Computed values

Crystal & Symmetry & Case & Functional & Remark & Work function [eV] \\
\hline
WV₂IrO₈ & #44 & (010)-oriented surface, 9.9 Å thick film & HISS & doubtful: this k-mesh is coarse for a metal & 5.87 \\
Ta₂AuAl & #99 & (110)-oriented surface, 10.1 Å thick film & HSEsol & - & 4.55 \\
CaIn3Bi2 & C2/c & (001) surface, 4.5 Å film & PBEsol & - & 4.31 \\
Si₄C & #166 & (112̄0)-oriented surface, 5.2 Å thick film & HSE06 & - & 4.95 \\
MgNi₂Ga & - & (110) thin film, ca. 8 Å thick, outermost gallium exchanged for tin & PBEsol & - & 4.15 \\
Ca2Cu3Ga & P63/mmc & (10-10) surface, 13.8 Å film & HISS & - & 2.37 \\
BaGdO₂ & #166 & (112̄0)-oriented surface, 5.3 Å thick film & PBEsol & - & 2.43 \\
Y₂SiSe & #166 & (112̄0)-oriented surface, 12.1 Å thick film & HSE06 & - & 3.78 \\
Mo₂Cr & #164 & (0001)-oriented surface, 7.9 Å thick film & PBEsol & - & 4.03 \\
Y₆C₂N & #12 & (010)-oriented surface, 7.1 Å thick film & LDA & - & 2.11 \\
Hf2SeTe3 & Pm & sheet, 1 layer & LDA & doubtful & 5.07 \\
Ba₃Ag₂Sn₂ & #12 & (010)-oriented surface, 12.4 Å thick film & HSE06 & - & 2.63 \\